Calculated properties

Task: estimate the the study of adsorption in HSE06 (starting from r2SCAN's structures) result for a (110)-oriented orthorhombic Nb2Pt3 surface (space group Immm).
Answer: adsorption energy of H by HSE06 -0.87 eV, adsorption energy of CO by HSE06 -2.14 eV and adsorption energy of H less that of CO by HSE06 1.27 eV

Task: estimate the the study of adsorption in HSE06 (starting from r2SCAN's structures) result for a (131)-oriented monoclinic N6TiZr5 surface (space group C2/m).
Answer: adsorption energy of H by HSE06 -0.28 eV, adsorption energy of S by HSE06 -1.71 eV and adsorption energy of H less that of S by HSE06 1.43 eV

Q: What does the study of adsorption in HSE06 (starting from r2SCAN+rVV10's structures) give for the (100) surface of Ag2SnSe2S (space group Cmc21)?
A: The adsorption energy of H by HSE06 is 0.98 eV.

Q: What does the study of adsorption in HSE06 (starting from r2SCAN's structures) give for a (001)-oriented tetragonal molybdenum monoboride surface (space group I4_1/amd)?
A: The adsorption energy of H by HSE06 is -0.361 eV.

Task: estimate the the study of adsorption in HSE06 (starting from r2SCAN's structures) result for a (103)-oriented orthorhombic N3ScZr2 surface (space group Immm).
Answer: adsorption energy of H by HSE06 -0.21 eV, adsorption energy of Cl by HSE06 -2.32 eV and adsorption energy of H less that of Cl by HSE06 2.11 eV

Q: What does the study of adsorption in HSE06 (starting from r2SCAN+rVV10's structures) give for a (100)-oriented tetragonal ordered MgTe0.8S0.2 surface (space group I-4m2)?
A: The adsorption energy of H by HSE06 is 1.78 eV.

Task: estimate the the study of adsorption in HSE06 (starting from r2SCAN's structures) result for a (10-11)-oriented hexagonal tantalum diboride surface.
Answer: adsorption energy of H by HSE06 -0.046 eV

Q: What does the study of adsorption in HSE06 (starting from r2SCAN's structures) give for a (110)-oriented tetragonal As4Nb5 surface (space group I4/m)?
A: The adsorption energy of H by HSE06 is 0.08 eV, the adsorption energy of S by HSE06 is -1.01 eV and the adsorption energy of H less that of S by HSE06 is 1.09 eV.

Task: estimate the the study of adsorption in HSE06 (starting from r2SCAN's structures) result for the (001) surface of MgZr2Cu (space group P4/mmm).
Answer: adsorption energy of H by HSE06 -0.92 eV, adsorption energy of S by HSE06 -4.14 eV and adsorption energy of H less that of S by HSE06 3.21 eV

Q: What does the study of adsorption in HSE06 (starting from r2SCAN's structures) give for the (10-1) surface of Zr5Se2S4 (space group C2/m)?
A: The adsorption energy of H by HSE06 is -0.02 eV, the adsorption energy of N by HSE06 is 0.37 eV and the adsorption energy of H less that of N by HSE06 is -0.39 eV.

Task: estimate the the study of adsorption in HSE06 (starting from r2SCAN's structures) result for a (11-20)-oriented rhombohedral Mo2NbTi2 surface (space group R-3m).
Answer: adsorption energy of H by HSE06 -1.14 eV, adsorption energy of N by HSE06 -2.80 eV and adsorption energy of H less that of N by HSE06 1.66 eV

Task: estimate the the study of adsorption in HSE06 (starting from r2SCAN+rVV10's structures) result for a (11-20)-oriented rhombohedral Br3LiSn surface (space group R3c).
Answer: adsorption energy of H by HSE06 1.47 eV

Q: What does the study of adsorption in HSE06 (starting from r2SCAN's structures) give for a (010)-oriented monoclinic CaLaMnNbO6 surface (space group Pc)?
A: The adsorption energy of H by HSE06 is 0.29 eV.

Task: estimate the the study of adsorption in HSE06 (starting from r2SCAN's structures) result for a (110)-oriented triclinic C3Cu2S3 surface (space group P-1).
Answer: adsorption energy of H by HSE06 -0.362 eV

Task: estimate the the study of adsorption in HSE06 (starting from r2SCAN's structures) result for a (0001)-oriented trigonal Pd6S surface (space group P-31c).
Answer: adsorption energy of H by HSE06 -0.88 eV, adsorption energy of S by HSE06 -1.487 eV and adsorption energy of H less that of S by HSE06 0.61 eV

Task: estimate the the study of adsorption in HSE06 (starting from r2SCAN's structures) result for a (110)-oriented orthorhombic CuGa2Ru surface (space group Cmme).
Answer: adsorption energy of H by HSE06 -0.57 eV, adsorption energy of N by HSE06 0.43 eV and adsorption energy of H less that of N by HSE06 -1.00 eV

Task: estimate the the study of adsorption in HSE06 (starting from r2SCAN's structures) result for a (110)-oriented chalcopyrite copper aluminium ditelluride surface (remark: at this coverage).
Answer: adsorption energy of H by HSE06 0.63 eV

Q: What does the study of adsorption in HSE06 (starting from r2SCAN+rVV10's structures) give for a (100)-oriented tetragonal La2SrTe4 surface (space group I-42d) (remark: at this coverage)?
A: The adsorption energy of H by HSE06 is 1.03 eV.

Q: What does the study of adsorption in HSE06 (starting from r2SCAN's structures) give for a (0001)-oriented rhombohedral C3Nb2Ti2 surface (space group R-3m)?
A: The adsorption energy of H by HSE06 is -1.49 eV.

Task: estimate the the study of adsorption in HSE06 (starting from r2SCAN's structures) result for a (010)-oriented orthorhombic CIn2Ti4 surface (space group Pnnm).
Answer: adsorption energy of H by HSE06 -0.83 eV

Q: What does the study of adsorption in HSE06 (starting from r2SCAN's structures) give for the (100) surface of rock-salt ZrC (space group Fm-3m)?
A: The adsorption energy of H by HSE06 is -0.75 eV, the adsorption energy of OH by HSE06 is 0.29 eV and the adsorption energy of H less that of OH by HSE06 is -1.04 eV.

Q: What does the study of adsorption in HSE06 (starting from r2SCAN's structures) give for a (101)-oriented monoclinic C3Ti2Zr2 surface (space group C2/m)?
A: The adsorption energy of H by HSE06 is -0.99 eV, the adsorption energy of N by HSE06 is -2.46 eV and the adsorption energy of H less that of N by HSE06 is 1.469 eV.

Task: estimate the the study of adsorption in HSE06 (starting from r2SCAN's structures) result for a (11-20)-oriented rhombohedral sodium cyanate surface (space group R3m).
Answer: adsorption energy of H by HSE06 1.21 eV

Task: estimate the the study of adsorption in HSE06 (starting from r2SCAN's structures) result for the (010) surface of Mg2CdTe3 (space group Cc).
Answer: adsorption energy of H by HSE06 1.67 eV

Task: estimate the the study of adsorption in HSE06 (starting from r2SCAN's structures) result for a (10-10)-oriented H-phase AlNTi2 surface.
Answer: adsorption energy of H by HSE06 -0.87 eV

Task: estimate the the study of adsorption in HSE06 (starting from r2SCAN's structures) result for a (0001)-oriented trigonal Cu2P2Th surface (space group P-3m1) (remark: at this coverage).
Answer: adsorption energy of H by HSE06 0.81 eV

Task: estimate the the study of adsorption in HSE06 (starting from r2SCAN+rVV10's structures) result for a (11-20)-oriented trigonal Mg2P2Zn surface (space group P3m1).
Answer: adsorption energy of H by HSE06 0.51 eV

Task: estimate the the study of adsorption in HSE06 (starting from r2SCAN's structures) result for a (0001)-oriented rhombohedral MgNi4Ti3 surface (space group R-3m).
Answer: adsorption energy of H by HSE06 -0.52 eV

Task: estimate the the study of adsorption in HSE06 (starting from r2SCAN's structures) result for a (010)-oriented orthorhombic Ag2CdS3SeSi surface (space group Pmn2_1) (slab: large).
Answer: adsorption energy of H by HSE06 1.54 eV

Q: What does the study of adsorption in HSE06 (starting from r2SCAN's structures) give for a (001)-oriented monoclinic Au4Ga7Y3 surface (space group C2/m)?
A: The adsorption energy of H by HSE06 is -0.363 eV.

Q: What does the study of adsorption in HSE06 (starting from r2SCAN's structures) give for a (010)-oriented orthorhombic B6Nb5 surface (space group Cmmm) (remark: on one of two sides that nearly tie)?
A: The adsorption energy of H by HSE06 is -1.28 eV.

Q: What does the study of adsorption in HSE06 (starting from r2SCAN's structures) give for the (100) surface of rock-salt ZrB (space group Fm-3m)?
A: The adsorption energy of H by HSE06 is -1.282 eV.